DFT results

[r²SCAN] LaPdAl3 (I4mm, tetragonal): energy width ΔE of the hyperbolic window = 0.00 eV, avg. Im ε_inter for λ from 800 to 2500 nm = 37
[r²SCAN] Mg5AuGa2 (Pbam): energy width ΔE of the hyperbolic window = 0.00 eV, avg. Im ε_inter for λ from 800 to 2500 nm = 66
[r²SCAN] BaAg2Zn (R3m): energy width ΔE of the hyperbolic window = 0.00 eV, avg. Im ε_inter for λ from 800 to 2500 nm = 32
[r²SCAN] MgPd2CuGa2 (P-3m1, trigonal): energy width ΔE of the hyperbolic window = 0.00 eV, avg. Im ε_inter for λ from 800 to 2500 nm = 14
[r²SCAN] Ca2Pd4AlSn3 (P-4m2, tetragonal): energy width ΔE of the hyperbolic window = 0.00 eV, avg. Im ε_inter for λ from 800 to 2500 nm = 34
[r²SCAN] BaSr2Mg2Ga2 (R-3m, rhombohedral): energy width ΔE of the hyperbolic window = 0.00 eV, avg. Im ε_inter for λ from 800 to 2500 nm = 23
[r²SCAN] Y3Ag (Immm, orthorhombic): energy width ΔE of the hyperbolic window = 0.00 eV, avg. Im ε_inter for λ from 800 to 2500 nm = 31
[r²SCAN] WRhIr4 (Cmmm, orthorhombic): energy width ΔE of the hyperbolic window = 0.00 eV, avg. Im ε_inter for λ from 800 to 2500 nm = 72
[r²SCAN] Y2RhZn6 (P-3m1): energy width ΔE of the hyperbolic window = 0.00 eV, avg. Im ε_inter for λ from 800 to 2500 nm = 42
[r²SCAN] Nb5Al3B (P63/mcm, hexagonal): energy width ΔE of the hyperbolic window = 0.00 eV, avg. Im ε_inter for λ from 800 to 2500 nm = 39
[r²SCAN] Y3Ga4Ge2 (P-62m, hexagonal): energy width ΔE of the hyperbolic window = 0.00 eV, avg. Im ε_inter for λ from 800 to 2500 nm = 50
[r²SCAN] Sc8AsSe4S3 (R-3m): energy width ΔE of the hyperbolic window = 0.25 eV, avg. Im ε_inter for λ from 800 to 2500 nm = 15
[r²SCAN] AgAu3InGa (P21/m, monoclinic): energy width ΔE of the hyperbolic window = 0.00 eV, avg. Im ε_inter for λ from 800 to 2500 nm = 55
[r²SCAN] CaCoPt2Si2 (Cmmm): energy width ΔE of the hyperbolic window = 0.00 eV, avg. Im ε_inter for λ from 800 to 2500 nm = 20
[r²SCAN+rVV10] SrCa3Pd2 (C2/m, monoclinic): energy width ΔE of the hyperbolic window = 0.00 eV, avg. Im ε_inter for λ from 800 to 2500 nm = 35
[r²SCAN] CrB-type NbB: energy width ΔE of the hyperbolic window = 0.00 eV, avg. Im ε_inter for λ from 800 to 2500 nm = 34